First-principles data

formula; space group; case; functional; result
BeS; P42/mnm; (301) surface plane; r2SCAN+rVV10; surface formation energy 0.7 J m⁻²
AgBiO2; Pc; -; optB86b-vdW; calculated lowest direct bandgap 1.27 eV